orthorhombic WHf3N6 (Cmc2_1) was studied in r²SCAN0, where its theoretical min. direct gap equals 3.973 eV.